Calculated properties

Cs4STe (R-3m) / PET-OMat-S (machine-learned potential) / G_Hill 3.87 GPa / VRH Young's modulus 10.44 GPa / C11 15.15 GPa / C12 8.77 GPa / C13 9.64 GPa / C33 16.73 GPa
Ni2B (P6_3/mmc) / PET-OMat-S (machine-learned potential) / G_Hill 52.18 GPa / VRH Young's modulus 143.8 GPa / C11 230.3 GPa / C12 152.9 GPa / C13 179.8 GPa / C33 319.1 GPa